{"compound": "germanium dangling bond back-bonded to three germanium atoms near the interface of HfO2 with Ge(001)", "system": "0.7 Å into the Ge from interface 2, the lower (001) face of Ge against HfO2, total charge -1, reaction: Ge-H + H in a bond of the channel → bare Ge + H2", "method": "HISS", "remark": "one path at one site in one model; the bonds that change differ from those named; not checked against measurements", "energy of the initial state relative to the neutral dangling bond alone, H2 in the gas and an electron at the conduction edge of Ge [eV]": 0.02, "energy of the transition state relative to the neutral dangling bond alone, H2 in the gas and an electron at the conduction edge of Ge [eV]": 1.03, "energy of the final state relative to the neutral dangling bond alone, H2 in the gas and an electron at the conduction edge of Ge [eV]": -0.71}